DFT results

crystal	space group	method	result
C11H13NO	P21	r²SCAN+rVV10 shifted to the HSE06 gap	refractive index at 589 nm (along b) 1.65; refractive index at 589 nm (at 26° from c) 1.76; refractive index at 589 nm (at 43° from a) 1.88
Ca3Na2O6Pu	C2/m	r²SCAN shifted to the HSE06 gap	refractive index at 589 nm (along b) 1.81; refractive index at 589 nm (at 5° from a) 1.83; refractive index at 589 nm (nearly perpendicular to the ab plane) 1.89
CuRhS4Sn	Imma	r²SCAN shifted to the HSE06 gap	refractive index at 589 nm (along a) 4.16; refractive index at 589 nm (along b) 4.20; refractive index at 589 nm (along c) 4.01
CuSeO4	C2221	r²SCAN shifted to the HSE06 gap	refractive index at 589 nm (along a) 1.76; refractive index at 589 nm (along b) 1.85; refractive index at 589 nm (along c) 1.81
Na2SrCeCl8	P2/m	r²SCAN+rVV10 shifted to the HSE06 gap	refractive index at 589 nm (at 40° from a) 1.82; refractive index at 589 nm (at 41° from c) 1.85; refractive index at 589 nm (along b) 1.87
AcBi2CsLi2	P-3m1	r²SCAN+rVV10 shifted to the HSE06 gap	refractive index at 589 nm (across c) 4.66; refractive index at 589 nm (along c) 3.13
BaMnS3Sr	Pnma	r²SCAN+rVV10 shifted to the HSE06 gap	refractive index at 589 nm (along a) 2.33; refractive index at 589 nm (along b) 2.36; refractive index at 589 nm (along c) 2.33
CaTb2Te4	P2/m	r²SCAN+rVV10 shifted to the HSE06 gap	refractive index at 589 nm (at 30° from c) 3.05; refractive index at 589 nm (along b) 3.30; refractive index at 589 nm (at 12° from a) 3.47